Calculated properties

## heavily oxygen-doped germanium (Fd-3m, 3.12% of sites substituted, 1.4×10²¹ cm⁻³), periodic array of neutral dopants, at the undoped r2SCAN lattice, site symmetry mm2, no spin-orbit coupling, conduction band edge taken at L
DFT-r2SCAN results
remark: not checked against measurements; the host is distorted throughout the cell; another form is close in energy, and other methods may prefer it; its carriers are neither clearly free nor bound; the valence band edge is ill-defined
shift on doping of the fourth-lowest level into which the valence band edge splits: 0.504 eV
spectral weight of the fourth-lowest level into which the valence band edge splits: 8 %
shift on doping of the fifth-lowest level into which the valence band edge splits: 0.653 eV
spectral weight of the fifth-lowest level into which the valence band edge splits: 20 %